Simulation summary

Within GGA-PBE, the (110) surface of HfS2 (I-42d) (7.8 Å film) (remark: doubtful: the cells may differ in a second way, such as a distortion that only some of them made, so their differences needn't come from the stated change) is found to have an E_surf of -0.08 J/m².